Q: What does r²SCAN give for an O atom (bonded to 1 In, 1 Ga and 1 Zn; 3.68 Å from the defect) at an O vacancy (charge 0; the missing O was bonded to 1 In, 1 Ga and 1 Zn; nearest metals In at 1.7 Å, Zn at 2.0 Å, Ga at 2.1 Å, Zn at 2.8 Å and Ga at 3.1 Å) in amorphous phase of InGaZnO4 (3 K/ps quench) (remark: such values missed their lab check; a learned potential made the glass; it may ionize in a larger cell)?
A: The ¹⁷O C_Q is 3.26 MHz and the asymmetry parameter of the nuclear quadrupole interaction is 0.58.

Task: estimate the rev-vdW-DF2//r2SCAN+rVV10 result for the reaction Ga(CH3)* + F* + CH4(g) → Ga(CH3)2* + HF(g) at a top Ga atom (originally bonded to 3 N and 3 F) on GaN(0001), with three F for every four top Ga atoms (1.40 nm² cell) (remark: not checked against measurements; a state may be metastable; the polar slab has an unscreened field).
Answer: ligand-uptake reaction energy 3.38 eV

Task: estimate the ωB97X-D3(BJ) result for gaseous BH(PH3) (name: hydrido(phosphine)boron).
Answer: zero-point energy 1.000 eV, minimum harmonic frequency ω_min 266 1/cm and highest ν_harm 2731 1/cm

Task: estimate the r2SCAN ΔSCF result for interstitial Rh in diamond cubic silicon (space group Fd-3m) (charge -1, atom: Si with 4 Si at 2.31 to 2.41 Å and 1 Rh at 2.37 Å, 2.4 Å from the defect) (remark: such values missed their lab check; one k-point can split like atoms by about 0.3 eV; the frozen core may make Si's shifts 10 to 20% too large).
Answer: Si 2p core-level shift (CLS) referenced to the ideal bulk crystal -0.46 eV, initial-state term of ΔE_B(Si 2p) (defective minus perfect crystal) -0.38 eV and ΔE_B(Si 2p) due to final-state effects (vs. the pristine host) -0.08 eV

Task: estimate the PBE0-D3(BJ) result for the gas-phase reaction SiH3(OCH2CF3) → SiH2 + CF3CH2OH (remark: not checked against measurements).
Answer: 298 K reaction enthalpy 310.9 kJ/mol and entropy of reaction at 298 K and 1 bar 160 J/(mol K)

Q: What does CCSD(T)//ωB97X-D3(BJ) give for the gas-phase ion-pair formation e⁻ + FeCp → Fe⁺ + Cp⁻ + e⁻ (remark: not checked against measurements; a ground state's spin is unsure)?
A: The minimum energy thermochemically required for the reaction at 0 K is 8.78 eV.

Task: estimate the HSE result for Ru substituting for Hf in monoclinic hafnium oxide (charge 0, spin 1, about C1 symmetry, nucleus: O with 1 Ru at 1.95 Å and 2 Hf at 2.07 to 2.09 Å, 1.95 Å from the atom with the most spin).
Answer: a_iso(¹⁷O) -2.08 MHz, anisotropic part b of the ¹⁷O hyperfine interaction (A∥ = a_iso + 2b) -4.73 MHz, ¹⁷O C_Q -4.89 MHz, nuclear quadrupole coupling asymmetry η 0.58, Voronoi spin population of the atom 0.036 electrons and spin-up minus spin-down p occupation in the atom's PAW sphere 0.020 electrons

Q: What does ωB97M(2) with measured sublimation enthalpies give for the reaction Rh(Me-amd)(CO)2(g) + 2 (CH3)2NNH2(g) → Rh(s) + 2 CH3NCH2(g) + 4 HCN(g) + 2 CO(g) + 11/2 H2(g) (Me-amd: N,N'-dimethylacetamidinate) (remark: the same calculation in ωB97M-V missed its lab check)?
A: The ΔH_r at 298 K is 5.97 eV.

Task: estimate the optB86b-vdW on r2SCAN geometries result for Na substituting for Cu in CuAl2 (copper dialuminide) (space group I4/mcm) (rich limits set by the pure elements or spontaneous vacancies, ignoring other compounds) (remark: not checked against measurements).
Answer: solution energy of Na under Cu-rich conditions, relative to bulk Na 2.77 eV and solution energy of Na under Al-rich conditions, relative to bulk Na 2.29 eV

Task: estimate the scalar-relativistic Hartree-Fock result for the N–Ge pair (neutral atoms, isolated) (lowest electronic state found, relative to the separate atoms) (remark: not checked against measurements).
Answer: interatomic potential energy U(r) at r = 0.9 Å 58.54 eV, interatomic potential energy U(r) at r = 1 Å 35.14 eV, interatomic potential energy U(r) at r = 1.1 Å 20.15 eV, interatomic potential energy U(r) at r = 1.2 Å 10.83 eV, interatomic potential energy U(r) at r = 1.3 Å 5.274 eV and interatomic potential energy U(r) at r = 1.4 Å 2.154 eV

Q: What does PBE0-D3(BJ)/SMD//B3LYP-D4 give for the aqueous cleavage of the Hf-O bond of Hf(OH)3-OAl(OH)2(H2O) (a cluster model of doped or mixed HfO2) by H3PO4 (3 further explicit waters, etchant at 1 mol/L, a path on which the metal first binds the new group) (remark: this method missed its lab check; no saddle was found, so a constrained structure stands in for it; in ωB97M-V/SMD it lies below a neighboring minimum, so is no barrier from that side; includes the metal's uptake of water; the metal may hold too few waters; forms with a further bridge, which can be much lower, were left out)?
A: The Gibbs free energy of the first transition state (Hf-O bond formation) relative to the separated reactants at 25 °C is -42.8 kJ/mol.

Q: What does RPBE//rev-vdW-DF2 give for a (101)-oriented surface of Rh2Si (rhodium silicide) (space group Pnma) (outer planes as cut: Rh/Si/Rh/Rh at depths of 0.0/0.4/0.6/0.8 Å, axes: 5.5 × 3.9 × 7.4 Å) (remark: not checked against measurements)?
A: The surface energy per unit area is 2.0 J m⁻².

Task: estimate the PBE0-D3(BJ)/SMD//B3LYP-D4 result for the reaction of Ti(OH)3(OTi(OH)3) with NH3 in water to yield Ti(OH)3(NH2) and Ti(OH)4 (undissociated molecules at 1 mol/L in pure water, no explicit solvent) (remark: checked against only a few measurements).
Answer: free energy of reaction ΔG_r (T = 25 °C) 28.4 kJ/mol

Q: What does B3LYP-D4/C-PCM give for the fifth transition state in the aqueous cleavage of the Si-N bond of Si(NH2)2F-NHSiH3 (a cluster model of silicon nitride) by HF with H3PO4 (3 further explicit waters, etchant at 1 mol/L, its parts already together, associative path; at this point: Si-N breaks)?
A: The Si-N bond distance (bond to the leaving group) is 3.012 Å and the modulus of the imaginary frequency ω_i is 72 1/cm.

Q: What does GGA-PBEsol give for (Al, Li) co-doped rutile TiO2 (2 Ti-site Al and 2 interstitial Li in 8 f.u.) (lowest arrangement found, stress-free, space group C2, the ideal rutile cell's axes a ≤ b) (remark: the same calculation in PBEsol on the r2SCAN+rVV10 structure missed its lab check)?
A: The ε_∞,aa is 5.21, the high-frequency dielectric constant along b is 5.27 and the high-frequency dielectric constant along c is 6.33.

Q: What does PBE0-D3(BJ)/SMD//B3LYP-D4 give for aqueous-phase scission of the germanium–silicon bond in GeHF2-SiH3 (a molecular model for SiGe) by the F⁻ ion (3 further explicit waters, etchant at 1 mol/L, associative path) (remark: this method missed its lab check; B3LYP-D4 and ωB97M-V disagree, so the saddle may be misplaced; ωB97M-V's barriers for Ge and SiGe are far above those from measured etch rates)?
A: The effective activation Gibbs energy at 25 °C (maximum rise above the lowest preceding minimum, reactants included) is 148.8 kJ/mol and the log10 of the pseudo-first-order Eyring rate constant per bond in s⁻¹ at 25 °C and 1 mol/L etchant is -13.3.

Q: What does optB88-vdW//rev-vdW-DF2 give for the surface reaction SiCl2N(C(CH3)(NCH3))(CH3)(ads) → SiClN(C(CH3)(NCH3))(CH3)(ads) + Cl(ads) on CoSi2(111) with Si termination (remark: not checked against measurements)?
A: The reaction energy for separately adsorbed reactants and products is 0.26 eV.

Q: What does GGA-PBEsol give for Al,Si-codoped m-ZrO2 (P21/c), 6.25% Al and 3.12% Si per cation site, compensating V_O on 1.56% of O sites (stress-free, one quasi-random Zr29Al2SiO63 cell)?
A: The direction-averaged clamped-strain static permittivity is 19.6, the ε_min^S (static, smallest principal value) is 17.2, the intermediate principal low-frequency dielectric constant at constant strain, ionic plus electronic is 19.5 and the largest principal static dielectric constant at fixed strain is 22.1.

Q: What does r²SCAN give for regular Si-O bonding site near the all-amorphous interface of La2O3 on SiO2 (2.7 Å into the amorphous SiO2 from interface 1, total charge 0, reaction: Si-O + a free H atom → Si• + H-O) (remark: one path at one site in one model; an end point may not be fully relaxed; may include a change elsewhere in the stack; not checked against measurements)?
A: The energy of the final state relative to the neutral site alone and a free H atom is -0.11 eV.

Task: estimate the r2SCAN with semicore states result for a Ga atom (bonded to 4 O at 1.80 to 1.95 Å) in amorphous multicomponent oxide with In, Ga and Zn cations in a mole ratio of 2:3:1 (defect-free, quenched sample 1) (remark: such values missed their lab check; a learned potential made the glass).
Answer: C_Q (e²qQ/h) of ⁷¹Ga 21.8 MHz

Task: estimate the r2SCAN ΔSCF on r2SCAN+rVV10 geometries result for a surface Mo atom (bonded to 10 Mo, and to 2 F of the adsorbate; 0.1 Å above the adsorbate-free surface's top heavy atom) beside reacted ClF3 (split into Cl (on Mo) and 3 × F (on Mo)) on bare Mo(110) (coverage 0.89 per nm²) (remark: its lab check passed, but had no case like this; other products may be lower).
Answer: E_B(Mo 3d5/2) (E_F = 0, calibrated to one experimental line) 227.93 eV, binding energy offset of the molybdenum 3d5/2 photoemission peak from the substrate's own peak 0.04 eV, initial-state term of ΔE_B(Mo 3d5/2) relative to the substrate line 0.25 eV and final-state contribution to the Mo 3d5/2 core-level shift relative to the substrate peak -0.21 eV

Q: What does r2SCAN+rVV10 give for hydroxylated α-Al2O3(0001) (15.3 bridging OH per nm²) with adsorbed InI3 (coverage 0.73 per nm², intact) (remark: not checked against measurements; counts from the monomer, though the vapour can be largely dimers)?
A: The electronic adsorption energy ΔE_ads, exothermic negative is -2.47 eV.

Task: estimate the r2SCAN+rVV10//rev-vdW-DF2 result for the reaction Al(acac)(CH3)* → Al(acac)* + CH3* on Al/Ir-terminated IrAl(110) (acac: acetylacetonate) (remark: this method puts whole depositions too far uphill).
Answer: reaction energy for separately adsorbed reactants and products 0.27 eV

Task: estimate the a mean-field microkinetic model on r2SCAN+rVV10//rev-vdW-DF2 (worse than guessing on published processes) result for thermal ALD of Ru on Ru(0001) using Ru(acac)3 and N2O (doses: 10 Pa for 2 s then 100 Pa for 10 s, with 5 s purges, acac: acetylacetonate) (remark: this model missed its lab check; the model has no sink for the precursor's carbon, so any that stays limits growth; no growth of Ru, with solid C favoured; that may be false, as this functional puts deposition too far uphill).
Answer: net Ru GPC at 100 °C 0.00 atoms/nm² and net Ru GPC at 200 °C 0.040 atoms/nm²

Task: estimate the r²SCAN result for Ta2AlC (tantalum aluminum carbide) (space group P6_3/mmc).
Answer: frozen-ion bulk modulus K (uniform strain) 236 GPa

Task: estimate the r²SCAN result for Al on Zr's site next to F on O's site in monoclinic ZrO2 (space group P21/c) (in its lowest form at each charge) (remark: not checked against measurements).
Answer: lowest principal value of the force dipole tensor at defect charge q = 0 (positive when it dilates the crystal) -11.1 eV, intermediate eigenvalue of the elastic dipole tensor in charge state 0 (positive for lattice expansion) -5.1 eV and P_1 in the 0 charge state (elastic dipole principal values ordered P_1 ≥ P_2 ≥ P_3, positive for dilatation of the crystal) 0.9 eV

Task: estimate the r2SCAN+rVV10 result for the removal of one surface atom as AlBr3(g) on HBr/AlN(10-10) (3.2 molecules nm⁻² adsorbed on the clean surface) (0.93 nm² cell) (remark: not checked against measurements; an upper bound).
Answer: ΔE_removal at the most favorable site found, with any ligands drawn from the surface 7.73 eV

Task: estimate the ωB97M-V//ωB97X-D3(BJ) result for the gas-phase dissociation HfCl3(OiPr) → HfCl3 + OiPr (remark: not checked against measurements).
Answer: bond dissociation energy at 0 K 5.46 eV

Task: estimate the r2SCAN+rVV10//rev-vdW-DF2 result for SiH3SiH2SiH2 adsorbed on Si-terminated TiSi(210) (axes b < c < a) (remark: the same calculation in rev-vdW-DF2 missed its lab check; an adsorbate has partly split).
Answer: formation energy ΔE_f with respect to gaseous SiH4 and H2 -2.34 eV

Task: estimate the harmonic transition-state theory on RPBE//rev-vdW-DF2 result for breakdown of Ni(PF3)4 already adsorbed on Al/Ni-terminated NiAl(110) into Ni(PF3)3* and PF3*.
Answer: base-10 logarithm of the per-site reverse rate constant in s⁻¹ at 300 °C and unit coverages -0.7 and log₁₀ of the surface reaction probability per collision from the gas phase at 300 °C -18.7

Task: estimate the scalar-relativistic ωB97M-V result for the Kr–La pair (neutral atoms, isolated) (lowest electronic state found, relative to the separate atoms) (remark: not checked against measurements).
Answer: interatomic potential energy U(r) at r = 1.4 Å 62.18 eV, interatomic potential energy U(r) at r = 1.5 Å 44.26 eV, interatomic potential energy U(r) at r = 1.6 Å 31.43 eV, interatomic potential energy U(r) at r = 1.8 Å 15.97 eV, interatomic potential energy U(r) at r = 2 Å 8.127 eV and interatomic potential energy U(r) at r = 2.2 Å 4.089 eV

Q: What does ωB97X-D3(BJ) give for an intermediate in the gas-phase ligand metathesis WF6 + BH3 → WHF5 + BH2F (singlet, with both the old and the new bonds)?
A: The distance between the W and F atoms whose bond is broken in the reaction is 2.10 Å, the Mayer bond order of the W–F bond broken in the reaction is 0.47, the distance between the B and H atoms whose bond is broken in the reaction is 1.32 Å, the Mayer bond order of the B–H bond broken in the reaction is 0.48, the d(W–H) for the bond formed by the reaction is 1.87 Å and the Mayer bond index of the W-H bond that the reaction creates is 0.47.